Simulation summary

Calculations on Zr3ScCd4 (space group I4mm, tetragonal) with r2SCAN meta-GGA yield a DOS near EF (about ±0.2 eV) of 0.512 states/eV per atom.

Calculations on WMoSi3C5 (space group R3m, rhombohedral) with SG4 yield a DOS near EF (about ±0.2 eV) of 0.339 states/eV per atom.

With rev-vdW-DF2, we obtain for YAu2 (space group I4/mmm, tetragonal) a DOS near EF (about ±0.2 eV) of 0.361 states/eV per atom and an average vF of 6.608 10⁵ m/s.

Calculations on MoVS2Se2 (space group P-6m2, hexagonal) with DFT (PBEsol) yield a DOS near EF (about ±0.2 eV) of 0.403 states/eV per atom, a spin polarization ratio near the Fermi energy of -46.75 % and a highest spin moment of any atom of 0.962 μ_B.

With rev-vdW-DF2, we obtain for ZrTiMoPd (space group F-43m) (on the lattice of ZrTiMoCu) a DOS near EF (about ±0.2 eV) of 0.505 states/eV per atom and an average vF of 3.810 10⁵ m/s.

Calculations on CrRh4 (space group I4/m) (+0.5% uniaxial strain along [100]) with WC yield a DOS near EF (about ±0.2 eV) of 1.070 states/eV per atom, a spin polarization ratio near the Fermi energy of 21.34 % and a highest spin moment of any atom of 2.240 μ_B.

With r2SCAN meta-GGA, we obtain for CrFePt2 (space group I-4m2) a DOS near EF (about ±0.2 eV) of 0.686 states/eV per atom, an average vF of 3.168 10⁵ m/s, a spin polarization ratio near the Fermi energy of -60.86 % and a highest spin moment of any atom of 3.340 μ_B.

With GFN1-xTB (tight binding), we obtain for PbGe7 (space group I-42m) a DOS near EF (about ±0.2 eV) of 0.038 states/eV per atom, a VRH shear modulus G of 28.95 GPa, a polycrystalline Young's modulus (Hill) of 75.63 GPa, a stiffness matrix element C11 of 95.60 GPa, a stiffness matrix element C12 of 49.70 GPa and a stiffness matrix element C13 of 50.34 GPa.

Calculations on NiCu2Al3 (space group P-3m1, trigonal) with rSCAN yield a DOS near EF (about ±0.2 eV) of 0.181 states/eV per atom.

Calculations on HfPdCuSi2 (space group I-4m2, tetragonal) with DFT (PBEsol) yield a DOS near EF (about ±0.2 eV) of 0.266 states/eV per atom, a VRH shear modulus G of 69.64 GPa, a polycrystalline Young's modulus (Hill) of 184.3 GPa, a stiffness matrix element C11 of 223.1 GPa, a stiffness matrix element C12 of 140.9 GPa and a stiffness matrix element C13 of 141.2 GPa.

Calculations on MoRu2Co (space group P4/mmm, tetragonal) (constrained to the TaRu2Co lattice) with TM yield a DOS near EF (about ±0.2 eV) of 0.884 states/eV per atom, an average vF of 3.997 10⁵ m/s, a spin polarization ratio near the Fermi energy of -11.17 % and a highest spin moment of any atom of 0.262 μ_B.

Calculations on Hf2TiAg (space group P4/mmm, tetragonal) with r2SCAN meta-GGA yield a DOS near EF (about ±0.2 eV) of 0.849 states/eV per atom, an average vF of 2.652 10⁵ m/s, an orientationally averaged unscreened plasma frequency of 3.186 eV, a bare in-plane plasma frequency ωp,ab of 3.457 eV, a c-axis Drude plasma frequency of 2.560 eV and an orientationally averaged ρλ figure of merit of 16.22 10⁻¹⁶ Ω m².

With DFT (PBEsol), we obtain for Ta3TiN2 (space group P3m1) a DOS near EF (about ±0.2 eV) of 0.414 states/eV per atom, a VRH shear modulus G of 124.7 GPa, a polycrystalline Young's modulus (Hill) of 323.3 GPa, a stiffness matrix element C11 of 443.4 GPa, a stiffness matrix element C12 of 142.9 GPa and a stiffness matrix element C13 of 190.4 GPa.

With r2SCAN meta-GGA, we obtain for TaVWRu (space group P4mm, tetragonal) (ε_[110] = -1.5%, uniaxial) a DOS near EF (about ±0.2 eV) of 0.419 states/eV per atom, an average vF of 3.592 10⁵ m/s, a ΔE vs. the undeformed cell of 2.852 meV per atom and a longitudinal stress in uniaxial tension (+) or compression (−) of -4.061 GPa.

Calculations on V3Cu (space group Cmmm, orthorhombic) with HSE06 hybrid DFT yield a DOS near EF (about ±0.2 eV) of 0.586 states/eV per atom and an average vF of 5.067 10⁵ m/s.

With r2SCAN meta-GGA, we obtain for Sc2Zr2Ag (space group I4/mmm, tetragonal) a DOS near EF (about ±0.2 eV) of 1.318 states/eV per atom.

With HSE06 hybrid DFT, we obtain for TiNb5Sb2 (space group P-4m2, tetragonal) a DOS near EF (about ±0.2 eV) of 0.726 states/eV per atom.

With HSE06 hybrid DFT, we obtain for Sc2HfIr2 (space group P-3m1, trigonal) a DOS near EF (about ±0.2 eV) of 0.493 states/eV per atom, a VRH shear modulus G of 56.00 GPa, a polycrystalline Young's modulus (Hill) of 148.7 GPa, a stiffness matrix element C11 of 226.5 GPa, a stiffness matrix element C12 of 111.9 GPa and a stiffness matrix element C13 of 113.5 GPa.

Calculations on SnPt2Se6 (space group P-3m1, trigonal) (P = 8 GPa) with rVV10 yield a DOS near EF (about ±0.2 eV) of 0.281 states/eV per atom.

Calculations on Y2C (space group Cmcm, orthorhombic) with r2SCAN meta-GGA yield a DOS near EF (about ±0.2 eV) of 0.719 states/eV per atom and a relative energy vs. the R-3m polymorph of 86.96 meV per atom.

With optB86b-vdW, we obtain for TiCo2Al2 (space group I4/mmm, tetragonal) a DOS near EF (about ±0.2 eV) of 0.903 states/eV per atom, a spin polarization ratio near the Fermi energy of -22.66 % and a highest spin moment of any atom of 1.261 μ_B.

Calculations on L12 TaIr3 (space group Pm-3m) with rSCAN yield a DOS near EF (about ±0.2 eV) of 0.317 states/eV per atom and an average vF of 6.631 10⁵ m/s.

With DFT-LDA, we obtain for Ir2Ni (space group P-3m1, trigonal) (ε_[11-20] = -1%, uniaxial) a DOS near EF (about ±0.2 eV) of 1.321 states/eV per atom, an average vF of 3.862 10⁵ m/s and a highest spin moment of any atom of 0.000 μ_B.

Calculations on V5Ru (space group Cmmm, orthorhombic) with optB88-vdW yield a DOS near EF (about ±0.2 eV) of 0.950 states/eV per atom.